First-principles data

We ran SOGGA11 on Hg5Se4Te (R3m) and found that its atomic volume is 33.8 A^3/atom.
When Ga2S2Se (R-3m, no. 166) is calculated with rev-vdW-DF2, the atomic volume is 19.9 A^3/atom.
When Y4NiGa3 (Imm2, no. 44) is calculated with PBEsol, the atomic volume is 22.2 A^3/atom.
When Sb2STe2 (Cm, no. 8) (at 3 GPa) is calculated with LDA, the atomic volume is 25.9 A^3/atom.
When XeF2 (I4/mmm) is calculated with MACE-MPA-0+D3(BJ) (machine-learned potential), the atomic volume is 21.7 A^3/atom.
When Mg2Al2Se5 (P-3m1, no. 164) (at 2 GPa) is calculated with rev-vdW-DF2, the atomic volume is 22.4 A^3/atom.
We ran WC on WMo (Cmm2) and found that its atomic volume is 15.7 A^3/atom.
When PbGe3SSe3 (Cm, no. 8) (-2.25% uniaxial strain along [010]) is calculated with HSE06, the atomic volume is 24.5 A^3/atom.